(101) surface of α-cristobalite SiO2 with 4.9 Q³ silanols/nm², band of the bend of OH bonded to Si (the highest in wavenumber of 3 such; one mode per cell) at the reacting site after the step Mo(CO)6 → Mo(CO)5* + CO, 1.6 nm² cell by r2SCAN+rVV10 (remark: such values missed their lab check in r2SCAN+rVV10; the product may have lower forms) -> harmonic wavenumber 946 cm-1, harmonic wavenumber after deuteration (H → D) 686 cm-1
low-density amorphous structure of InGaZnO4 at 5.24 grams per cubic centimetre, Ga atom (neighbours O at 1.86, 1.88 and 1.88 Å; H at 1.57 Å; nearest metal Zn at 2.96 Å; 1.57 Å from the defect) at an O vacancy holding one H (charge 0; as H on metal; the missing O was bonded to 2 Ga and 2 Zn; nearest metals Ga at 1.7 Å, Zn at 2.5 Å, Ga at 2.9 Å, In at 3.3 Å and Zn at 3.5 Å) by LAK on r2SCAN geometries (remark: not checked against measurements; a learned potential made the glass; the isotropic part lacks core polarization; this form is never the stable one in HSE06) -> Ga-69 isotropic HFCC 65.1 MHz, ⁶⁹Ga hyperfine tensor eigenvalue closest to zero 61.4 MHz, principal value of A(⁶⁹Ga) with the second-largest magnitude 61.6 MHz, principal value of A(⁶⁹Ga) with the largest magnitude 72.3 MHz
bare Mo(110), reaction Hacac → C5H7O2* + H* (by C-H scission; Hacac = acetylacetone (enol)), 1.12 nm² cell by r2SCAN+rVV10 -> C–H separation at the saddle point for the bond that breaks 1.49 Å, lower bound on the imaginary frequency of the transition state 966 cm-1, ΔZPE‡ relative to the separated reactants -0.20 eV
gaseous WH2F⁻, quintet, anion of: fluorodihydridotungsten by r2SCAN-D4//ωB97X-D3(BJ) -> ΔE_elec(triplet − quintet) 0.34 eV
amorphous HfO2 surface bearing 6.7 OH groups per nm², reaction [C5H9O2]* + HfCp(NMe2)3 → NMe2* + [C5H9O2]Hf(C5H5)(NMe2)2* (HfCp(NMe2)3 = (cyclopentadienyl)tris(dimethylamido)hafnium) at a full inhibitor layer of pivalic acid (bound by tBuCOOH + OH* → C5H9O2* + H2O; 3.3 per nm²), 1.19 nm² cell, gas at 10 Pa by transition-state theory on rev-vdW-DF2//r2SCAN+rVV10 (remark: not checked against measurements; from a constrained structure, not a true saddle; one patch of a glass that a learned potential made; the final products' energy is unknown; with estimated vibrations) -> log10 of the net rate per site in s⁻¹ at 150 °C, ignoring competing reactions -37.8, log10 of the net rate per site in s⁻¹ at 250 °C, ignoring competing reactions -32.0, log10 of the net rate per site in s⁻¹ at 350 °C, ignoring competing reactions -28.0
RhCl(PF3) adsorbed on Rh(111) already carrying 4.0 CO adsorbates per square nanometre, 1.01 nm² cell by optB88-vdW//rev-vdW-DF2 (remark: the same calculation in rev-vdW-DF2 missed its lab check on clean surfaces) -> formation energy (reference states: Rh(s), HCl(g), HF(g), PH3(g), H2(g)) -3.33 eV, change in adsorption energy relative to the clean surface (positive = weaker binding) 0.11 eV
zinc-blende CoN by optB88-vdW//rev-vdW-DF2 (remark: not checked against measurements; has imaginary modes) -> enthalpy of formation at 298 K from solid Co and N2 gas at 1 bar (harmonic approximation) -0.034 eV atom⁻¹
hydroxylated monoclinic ZrO2(-111), with 4.5 bridging OH per nm², reaction O-H* + HfCl4 → O-HfCl3* + HCl at a full inhibitor layer of aniline (bound by aniline + OH* → C6H6N* + H2O; 2.3 per nm²), less one molecule per cell,, 1.33 nm² cell, gas at 10 Pa by transition-state theory on rev-vdW-DF2//r2SCAN+rVV10 (remark: not checked against measurements; from a constrained structure, not a true saddle; the separated products may be too high; the true top may be higher; with estimated vibrations) -> log10 of the net rate per site in s⁻¹ at 150 °C, ignoring competing reactions 3.4, log10 of the net rate per site in s⁻¹ at 250 °C, ignoring competing reactions 4.1, log10 of the net rate per site in s⁻¹ at 350 °C, ignoring competing reactions 4.1
clean Ru(0001), reaction [C2H3O2]* + AlMe3 → Me* + [C2H3O2]AlMe2* (AlMe3 = trimethylaluminium) at a full inhibitor layer of acetic acid (bound by AcOH → C2H3O2* + ½ H2; 7.6 per nm²), less one molecule per cell,, 1.57 nm² cell, gas at 10 Pa by transition-state theory on r2SCAN+rVV10 (remark: not checked against measurements; a higher saddle may lie on the way; an unconfirmed saddle; with estimated vibrations) -> log10 of the net rate per site in s⁻¹ at 150 °C, ignoring competing reactions -0.2, log10 of the net rate per site in s⁻¹ at 250 °C, ignoring competing reactions -0.5, log10 of the net rate per site in s⁻¹ at 350 °C, ignoring competing reactions -0.5
missing Ir atom in the fcc Ir(111) surface, ideal cut by RPBE + transition-state theory with r2SCAN vibrations (remark: the same calculation in r2SCAN missed its lab check on pure metals' adatoms) -> common logarithm of the diffusion coefficient of the individual defect in cm²/s at 300 °C -19.4, log10 of the mass-transport surface diffusion coefficient multiplied by layer thickness (δD, cm³/s) at 100 °C -56.3, log10 of the mass-transport surface diffusion coefficient multiplied by layer thickness (δD, cm³/s) at 300 °C -39.6, log10 of the mass-transport surface diffusion coefficient multiplied by layer thickness (δD, cm³/s) at 400 °C -35.0